First-principles data

MACE-MPA-0 (machine-learned potential) gives Ti<sub>9</sub>Ge<sub>2</sub>Te<sub>16</sub> (R3m) (two widely spaced dopants) (remark: doubtful: it includes the strain energy of another functional's geometry) a pair interaction energy (negative = attractive) of -0.134 eV. DFT (PBEsol) gives Sr2TaNb4CO8 (C2) (far pair) (remark: doubtful) a pair interaction energy (negative = attractive) of 0.074 eV. DFT (PBEsol) predicts that In7GeN6As2 (Pmm2) (far pair) (remark: doubtful) has a pair interaction energy (negative = attractive) of 0.104 eV. rSCAN gives Bi<sub>8</sub>Se<sub>5</sub>Cl (R3m) (intermediate pair) (remark: doubtful: it includes the strain energy of another functional's geometry) a pair interaction energy (negative = attractive) of 0.432 eV. BEEF-vdW predicts that Au<sub>2</sub>SiSb<sub>5</sub>Se<sub>6</sub> (Cm) (two widely spaced dopants) (remark: doubtful: it includes the strain energy of another functional's geometry) has a pair interaction energy (negative = attractive) of 0.124 eV. optB88-vdW gives LaMo11Ir4 (Immm) (close pair) (remark: doubtful: it includes the strain energy of another functional's geometry) a pair interaction energy (negative = attractive) of -0.713 eV. DFT (PBEsol) predicts that Sc<sub>6</sub>FeRu<sub>8</sub>Sn<sub>3</sub> (Cm) (short dopant–dopant distance) (remark: doubtful: the reference from which the result counts may be unsound) has a pair interaction energy (negative = attractive) of -0.072 eV. DFT-LDA predicts that Mn<sub>3</sub>Ir<sub>2</sub>Pt<sub>10</sub>Ga (Pmm2) (short dopant–dopant distance) (remark: doubtful: it includes the strain energy of another functional's geometry) has a pair interaction energy (negative = attractive) of -0.015 eV.